Task: estimate the BEEF-vdW result for a neutral As vacancy (site 4 of 8) in ordered Ga0.25Al0.75As [P3m1] (64-atom simulation cell) (remark: doubtful).
Answer: total spin magnetic moment of the cell 1 μ_B